DFT results

Q: What does r2SCAN give for Cl bound to the N vacancy in AlTi₂N [P6₃/mmc] (Cl adjacent to 6 Ti)?
A: The shortest chlorine-titanium distance is 2.27 Å and the Cl–vacancy distance (vacancy on the nearest ideal N site) is 0.00 Å.

Task: estimate the HSE06 result for a C substitutional on Si complexed with a C substitutional on Si in beta-silicon nitride [P6₃/m] (lowest-energy structure taken separately for each charge) (remark: not checked against measurements).
Answer: relaxation volume ΔV_rel of the +1 charge state, Fermi energy at the valence band edge -15.4 Å³ and V_rel (q = +1, EF = CBM) -13.2 Å³

Task: estimate the r2SCAN result for Zn on B's site in BN [F-43m] (net spin 1 μB at charge 0 and 0 μB at charge -1) (remark: this method missed its lab check).
Answer: acceptor ionization energy (−/0) 0.61 eV and (−/0) defect level below the bottom of the conduction band 4.38 eV

Q: What does HSE06 give for a Mg substitutional on Hf complexed with a vacancy on the O sublattice in monoclinic hafnia (3-fold Hf-coordinated O site, mean distance 2.08 Å, total magnetic moment 0 μB for q = +2 and 1 μB for q = +1) (remark: one charge is never the lowest (negative U))?
A: The (+/2+) defect level above the top of the valence band is 1.23 eV and the (+/2+) defect level below the bottom of the conduction band is 4.49 eV.

Q: What does DD-r²SCAN give for interstitial vanadium in alpha-quartz germania [P3₁21] (in the energetically most favorable arrangement on its migration route) (remark: a rival form or path lies close; the supercell may bias an open shell's anisotropy; not checked against measurements)?
A: The lowest eigenvalue of the elastic dipole tensor in charge state +2, with the Fermi level at the VBM (positive for lattice expansion) is 0.2 eV, the middle of the three eigenvalues of the elastic dipole P, charge state q = +2, Fermi level pinned at the VBM, P > 0 for expansion is 1.9 eV and the P1 in the +2 charge state for EF = Ev (elastic dipole principal values ordered P1 ≥ P2 ≥ P3, positive for dilatation of the crystal) is 6.0 eV.

Task: estimate the PBEsol on HSE06 geometries result for interstitial Fe in diamond-cubic Ge [Fd-3m] (at the measured lattice, charge +1, spin 3/2, about C3v symmetry, nucleus: Ge with 4 Ge at 2.44 to 2.49 Å and 1 Fe at 2.92 Å, 2.92 Å from the atom with the most spin, mean of 3 alike) (remark: the isotropic part lacks core polarization).
Answer: ⁷³Ge Fermi contact hyperfine interaction -4.00 MHz and b(⁷³Ge) (hyperfine tensor with A∥ = a + 2b) 0.24 MHz

Q: What does r²SCAN+rVV10 give for the reaction N2H4 → NHNH2* + H* (dissociative adsorption) on bare Al(111) (1.10 nm² cell) (remark: not checked against measurements)?
A: The reactant adsorption energy (negative if bound) is -0.92 eV and the E_rxn (product vs. separated reactants) is -1.24 eV.

Q: What does rev-vdW-DF2 give for the band of the Si-H stretch of SiH bonded to three Si (one mode per cell) at the reacting site before the step Cl* + H* → HCl(g) (at neighbouring atoms of two dimers in one row (Si-Cl and Si-H)) on otherwise clean Si0.75Ge0.25(001)-2×1 (cell area 2.4 nm²)?
A: The harmonic vibrational frequency is 2100 cm-1.